UO3 (P212121) by r2SCAN meta-GGA (remark: without LO-TO splitting) => top zone-centre optical mode 796 cm⁻¹
L12 Pd₃Sn by r2SCAN meta-GGA (remark: without LO-TO splitting) => top zone-centre optical mode 198 cm⁻¹
beryl (Be₃Al₂Si₆O₁₈) by r2SCAN meta-GGA (remark: without LO-TO splitting) => top zone-centre optical mode 1258 cm⁻¹
Zn₄MnTe₄Se (I4̄) by r²SCAN+rVV10 (remark: without LO-TO splitting) => top zone-centre optical mode 207 cm⁻¹
SrZrWO₆ (P3̄1c) by r2SCAN meta-GGA (remark: without LO-TO splitting) => top zone-centre optical mode 790 cm⁻¹